Calculations on HfO₂ in the tetragonal P42/nmc structure with Pb replacing 9.38% of the cations, charge-balanced by vacancies on 4.69% of the O sites (zero stress, one Hf₂₉Pb₃O₆₁ special quasirandom structure (SQS)) with r²SCAN+rVV10 (remark: the tetragonal cell is distorted, and is tetragonal only on average) yield a mean Born charge of lead of 3.45 e, a mean Born charge of hafnium of 5.24 e and a mean Born charge of oxygen of -2.66 e.
Calculations on polar orthorhombic (Pca21) HfO2 with Pb on 6.25% of the cation sites and compensating vacancies on 3.12% of the O sites (stress-free, one quasi-random Hf30Pb2O62 cell) with r²SCAN+rVV10 yield a mean Born charge of lead of 3.36 e, a mean Born charge of hafnium of 5.21 e and a mean Born charge of oxygen of -2.63 e.
With r²SCAN+rVV10, we obtain for Pb-doped polar orthorhombic Hf₀.₅Zr₀.₅O₂ (Pca2₁) with Pb on 3.12% of cation sites and charge-compensating vacancies on 1.56% of O sites (zero stress, one Zr₁₆Hf₁₅PbO₆₃ special quasirandom structure (SQS)) a mean Born charge of lead of 3.38 e, a mean Born charge of hafnium of 5.26 e, a mean Born charge of zirconium of 5.33 e and a mean Born charge of oxygen of -2.66 e.